First-principles data

1. W2Mo7Pt3 (space group Pm), neutral Pt-on-W antisite, 24-atom cell, from the pure elements: r2SCAN-L (remark: doubtful: it includes the strain energy of another functional's geometry) formation energy -0.9 eV
2. Ba1 Ni1 P2 Ti1 (space group I-4m2, tetragonal), neutral nickel on the phosphorus site, 25-atom supercell, referenced to the pure elements: DFT-HSE06 (remark: doubtful: it includes the strain energy of another functional's geometry) formation energy 3.8 eV